Compound  System  Method  Remark  Weakest principal silicon-29 hyperfine coupling [MHz]  ²⁹Si principal hyperfine coupling constant (intermediate in magnitude) [MHz]  Largest-magnitude principal value of the ²⁹Si hyperfine tensor [MHz]
c-Si  Zn–C complex (Zn_Si–C_Si), charge -1, spin 1/2, about Cs symmetry, nucleus: Si with 4 Si at 2.36 to 2.38 Å, 2.37 Å from the atom with the most spin, mean of 2 alike  HSE06  the isotropic part lacks core polarization  -13.5  -14.9  -32.1
low quartz (SiO2)  vacancy–P complex (V_O–P_Si), charge 0, spin 1/2, about C1 symmetry, nucleus: Si with 3 O at 1.64 Å, with the most spin  HSE06  the isotropic part lacks core polarization  -939  -942  -1061
4H-SiC  H–C complex (H_i–C_i), 4H polytype, charge 0, spin 1/2, about Cs symmetry, nucleus: Si with 4 C at 1.81 to 1.89 Å, 2.59 Å from the atom with the most spin, mean of 2 alike  HSE06  the isotropic part lacks core polarization  -78.7  -79.7  -101
β-Si3N4  Ti interstitial, charge +1, spin 3/2, about S6 symmetry, nucleus: Si with 4 N at 1.71 to 1.76 Å, 2.82 Å from the atom with the most spin, mean of 6 alike  HSE06  the isotropic part lacks core polarization  0.57  0.74  -1.85